Calculations on Cr₂Mn₃Al (P4/mmm, tetragonal) ((100) biaxial strain, ε = +0.75%) with PBEsol yield a volume of 11.2 Å^3/atom.

Calculations on In2Al2NAs3 (Pmm2) (-2% uniaxial strain along [001]) with GFN1-xTB (tight binding) (remark: doubtful: it relaxed to a cell whose proportions differ from the given one's by over 8%) yield a volume of 20.0 Å^3/atom.

Calculations on MgPb4SSe4 (I4/m) with HSE06 yield a computed band gap of 1.35 eV.

Calculations on WRu₂Zn (Fm-3m, cubic) with r2SCAN yield a B_0 of 281 GPa.

Calculations on Mg₂SnSiN₄ (I-42m, tetragonal) (+1% strain along the [001] axis, no transverse cell relaxation) with PBEsol yield a strong-absorption edge at α = 10 × 10⁴ cm⁻¹ of 3.308 eV, a reflectance R at λ = 589 nm of 19.88 %, a refractive index n (λ = 589 nm) of 2.602, an optical constant k at λ = 589 nm of 0.125, a refractive index n (λ = 193 nm) of 2.486 and an optical constant k at λ = 193 nm of 1.219.

Calculations on LuGaCl₆ (C2, monoclinic) with rev-vdW-DF2 yield an optical constant k at λ = 193 nm of 1.178.

Calculations on CHN5O3 (Cc) with rVV10 yield a VRH shear modulus G of 9.04 GPa, a VRH-averaged elastic modulus E of 22.70 GPa and a Poisson's ratio (Voigt–Reuss–Hill average) of 0.256.

Calculations on CsLaS₂ (R-3m, rhombohedral) ((11-20) biaxial strain, ε = +0.8%) with HSE06@PBE yield a computed band gap of 3.34 eV.